r²SCAN predicts that a (10-10) slab of Ag1 Nd1 Pb1 (P6$_3$mc) (terminated by AgPb over 2 Nd) has a surface energy of 1.18 J/m2. r²SCAN predicts that the (001) surface of Zr3Si (P42/n) (ending in Zr (out of ZrSi) over Si (out of ZrSi), Zr, Zr, Zr, Zr, ZrSi, ZrSi and Zr) has a surface energy of 1.84 J/m2.